| compound | case | functional | remark | result |
|---|---|---|---|---|
| [Mn(H2O)6]³⁺(aq) + C6H5O7³⁻(aq) ⇌ [Mn(C6H5O7)(H2O)3](aq) + 3 H2O | ligand, in any protonation state: citrate | r²SCAN-D4/SMD//B3LYP-D4 with 12 explicit outer waters | the same calculation in ωB97M-V/SMD missed its lab check; the method's mean absolute error on like measurements is 2.9 log units | lg K for complex formation at 25 °C 23.5 |
| reaction [Mn(CH2N5)(H2O)5]⁺ + CH2N5⁻ ⇌ [Mn(CH2N5)2(H2O)4] + H2O in water | ligand, in any protonation state: 5-aminotetrazolate | ωB97M-V/C-PCM//B3LYP-D4 with no outer waters | the same calculation in ωB97M-V/SMD missed its lab check | lg K for complex formation at 25 °C 5.2 |
| the aqueous equilibrium [Rh(H2O)6]³⁺ + C6H5N3 ⇌ [Rh(C6H5N3)(H2O)5]³⁺ + H2O | ligand, in any protonation state: benzotriazole | ωB97M-V/SMD//B3LYP-D4 with 12 explicit outer waters | this method missed its lab check; the method's mean absolute error on like measurements is 2.5 log units | lg K for complex formation at 25 °C 7.4; standard Gibbs free energy of reaction at 25 °C -42.4 kJ/mol |
| reaction [Fe(C2H8N2)2(H2O)2]³⁺ + C2H8N2 ⇌ [Fe(C2H8N2)3]³⁺ + 2 H2O in aqueous solution | ligand, in any protonation state: ethylenediamine | PBE0-D3(BJ)/SMD//B3LYP-D4 with 12 explicit outer waters | the same calculation in ωB97M-V/SMD missed its lab check; the method's mean absolute error on like measurements is 3.3 log units; a structure keeps a stray imaginary mode | lg K for complex formation at 25 °C 12.6 |
| association of [Sn(C2H3N3)(H2O)3]²⁺ and C2H3N3 yielding [Sn(C2H3N3)2(H2O)3]²⁺ in aqueous medium | ligand, in any protonation state: 1,2,4-triazole | r²SCAN-D4/SMD//B3LYP-D4 with no outer waters | the same calculation in ωB97M-V/SMD missed its lab check; the method's mean absolute error on like measurements is 10.1 log units | lg K for complex formation at 25 °C -0.4 |
| reaction [Sn(C2H4O2)(OH)(H2O)2]⁺ + C2H3O2⁻ ⇌ [Sn(C2H3O2)2(H2O)2] + H2O in water | ligand, in any protonation state: acetate | ωB97M-V/SMD//B3LYP-D4 with no outer waters | this method missed its lab check; the method's mean absolute error on like measurements is 9.3 log units | lg K for complex formation at 25 °C 9.1; standard Gibbs free energy of reaction at 25 °C -51.8 kJ/mol |
| the aqueous equilibrium [Ba(H2O)9]²⁺ + HPO4²⁻ ⇌ [Ba(HPO4)(H2O)7] + 2 H2O | ligand, in any protonation state: phosphate | ωB97M-V/SMD//B3LYP-D4 with no outer waters | this method missed its lab check; the method's mean absolute error on like measurements is 9.3 log units | lg K for complex formation at 25 °C 8.1; standard Gibbs free energy of reaction at 25 °C -46.0 kJ/mol |
| binding equilibrium C6H6NO6³⁻ + [Zn(H2O)6]²⁺ ⇄ [Zn(C6H6NO6)(H2O)2]⁻ + 4 H2O (aqueous) | ligand, in any protonation state: nitrilotriacetate | PBE0-D3(BJ)/SMD//B3LYP-D4 with 12 explicit outer waters | the same calculation in ωB97M-V/SMD missed its lab check; the method's mean absolute error on like measurements is 3.3 log units | lg K for complex formation at 25 °C 19.1 |
| reaction [Ru(C2H8N2)2(H2O)2]³⁺ + C2H8N2 ⇌ [Ru(C2H8N2)3]³⁺ + 2 H2O in aqueous solution | ligand, in any protonation state: ethylenediamine | ωB97M-V/C-PCM//B3LYP-D4 with no outer waters | the same calculation in ωB97M-V/SMD missed its lab check | lg K for complex formation at 25 °C 23.2 |
| reaction of [Rh(H2O)6]³⁺ with C6H4N3⁻ in water to give [Rh(C6H5N3)(OH)(H2O)4]²⁺ and H2O | ligand, in any protonation state: benzotriazole | LC-ωPBE-D3(BJ)/SMD//B3LYP-D4 with no outer waters | the same calculation in ωB97M-V/SMD missed its lab check; the method's mean absolute error on like measurements is 10.4 log units | lg K for complex formation at 25 °C 25.7 |
| reaction [Cd(CH2N5)(H2O)5]⁺ + CH2N5⁻ ⇌ [Cd(CH2N5)2(H2O)4] + H2O in water | ligand, in any protonation state: 5-aminotetrazolate | ωB97M-V/C-PCM//B3LYP-D4 with no outer waters | the same calculation in ωB97M-V/SMD missed its lab check | lg K for complex formation at 25 °C 5.3 |
| the aqueous equilibrium [Sn(H2O)5]²⁺ + NH2OH ⇌ [Sn(NH2OH)(H2O)4]²⁺ + H2O | ligand, in any protonation state: hydroxylamine | PBE0-D3(BJ)/SMD//B3LYP-D4 with no outer waters | the same calculation in ωB97M-V/SMD missed its lab check; the method's mean absolute error on like measurements is 10.0 log units | lg K for complex formation at 25 °C 5.2 |
| aqueous equilibrium [Au(H2O)4]³⁺ + C10H12N2O8⁴⁻ ⇌ [Au(C10H13N2O8)(OH)]⁻ + 3 H2O | ligand, in any protonation state: ethylenediaminetetraacetate | ωB97M-V/SMD//B3LYP-D4 with 12 explicit outer waters | this method missed its lab check; the method's mean absolute error on like measurements is 2.5 log units | lg K for complex formation at 25 °C 42.4; standard Gibbs free energy of reaction at 25 °C -241.9 kJ/mol |
| aqueous-phase ligand exchange [Ce(H2PO4)(H2O)7]²⁺ + H2PO4⁻ → [Ce(H2PO4)2(H2O)6]⁺ + H2O | ligand, in any protonation state: phosphate | PBE0-D3(BJ)/SMD//B3LYP-D4 with 12 explicit outer waters | the same calculation in ωB97M-V/SMD missed its lab check; the method's mean absolute error on like measurements is 3.3 log units | lg K for complex formation at 25 °C 5.1 |
| reaction [Ir(H2O)6]³⁺ + C2H7NO ⇌ [Ir(C2H7NO)(H2O)4]³⁺ + 2 H2O in aqueous solution | ligand, in any protonation state: ethanolamine | DLPNO-CCSD(T)/CBS//B3LYP-D4 plus ωB97M-V/SMD solvation with no outer waters | the same calculation in ωB97M-V/SMD missed its lab check; the method's mean absolute error on like measurements is 9.5 log units | lg K for complex formation at 25 °C 20.7 |
| the aqueous equilibrium [Sc(C3H2O4)(H2O)4]⁺ + C3H2O4²⁻ ⇌ [Sc(C3H2O4)2(H2O)2]⁻ + 2 H2O | ligand, in any protonation state: malonate | LC-ωPBE-D3(BJ)/SMD//B3LYP-D4 with no outer waters | the same calculation in ωB97M-V/SMD missed its lab check; the method's mean absolute error on like measurements is 10.4 log units | lg K for complex formation at 25 °C 17.2 |
| the aqueous equilibrium [Ca(H2O)8]²⁺ + Br⁻ ⇌ [CaBr(H2O)6]⁺ + 2 H2O | - | PBE0-D3(BJ)/SMD//B3LYP-D4 with 12 explicit outer waters | the same calculation in ωB97M-V/SMD missed its lab check; the method's mean absolute error on like measurements is 3.3 log units; a species may have a lower form | lg K for complex formation at 25 °C 0.2 |
| [Zn(H2O)6]²⁺ + C4H13N3 = [Zn(C4H13N3)(H2O)3]²⁺ + 3 H2O (aqueous) | ligand, in any protonation state: diethylenetriamine | ωB97M-V/C-PCM//B3LYP-D4 with no outer waters | the same calculation in ωB97M-V/SMD missed its lab check | lg K for complex formation at 25 °C 20.3 |
| reaction of [Au(NH2OH)(H2O)]⁺ with NH2OH in water to give [Au(NH2OH)2]⁺ and H2O | ligand, in any protonation state: hydroxylamine | LC-ωPBE-D3(BJ)/SMD//B3LYP-D4 with no outer waters | the same calculation in ωB97M-V/SMD missed its lab check; the method's mean absolute error on like measurements is 10.4 log units | lg K for complex formation at 25 °C 9.6 |
| formation of [Ce(C4H5NO4)(H2O)6]⁺ from [Ce(H2O)8]³⁺ and C4H5NO4²⁻ in aqueous solution with release of 2 H2O | ligand, in any protonation state: L-aspartate | r²SCAN-D4/SMD//B3LYP-D4 with 12 explicit outer waters | the same calculation in ωB97M-V/SMD missed its lab check; the method's mean absolute error on like measurements is 2.9 log units; Ce's f orbital was held fixed, which can move it by several kJ/mol | lg K for complex formation at 25 °C 9.7 |
| the aqueous equilibrium [Fe(H2O)6]³⁺ + C6H6NO6³⁻ ⇌ [Fe(C6H6NO6)(H2O)2] + 4 H2O | ligand, in any protonation state: nitrilotriacetate | r²SCAN-D4/SMD//B3LYP-D4 with no outer waters | the same calculation in ωB97M-V/SMD missed its lab check; the method's mean absolute error on like measurements is 10.1 log units | lg K for complex formation at 25 °C 52.6 |
| aqueous equilibrium [Mo(H2O)6]³⁺ + C2H4O7P2⁴⁻ ⇌ [Mo(C2H4O7P2)(H2O)4]⁻ + 2 H2O | ligand, in any protonation state: 1-hydroxyethane-1,1-diphosphonate | ωB97M-V/SMD//B3LYP-D4 with 12 explicit outer waters | this method missed its lab check; the method's mean absolute error on like measurements is 2.5 log units | lg K for complex formation at 25 °C 21.5; standard Gibbs free energy of reaction at 25 °C -122.9 kJ/mol |
| reaction of [Au(C3H4N2)(H2O)]⁺ with C3H4N2 in water to give [Au(C3H4N2)2]⁺ and H2O | ligand, in any protonation state: pyrazole | LC-ωPBE-D3(BJ)/SMD//B3LYP-D4 with no outer waters | the same calculation in ωB97M-V/SMD missed its lab check; the method's mean absolute error on like measurements is 10.4 log units | lg K for complex formation at 25 °C 10.0 |
| complexation equilibrium [Mn(C3H2O4)(H2O)4](aq) + C3H2O4²⁻(aq) ⇌ [Mn(C3H2O4)2(H2O)2]²⁻(aq) + 2 H2O | ligand, in any protonation state: malonate | LC-ωPBE-D3(BJ)/SMD//B3LYP-D4 with no outer waters | the same calculation in ωB97M-V/SMD missed its lab check; the method's mean absolute error on like measurements is 10.4 log units | lg K for complex formation at 25 °C 9.4 |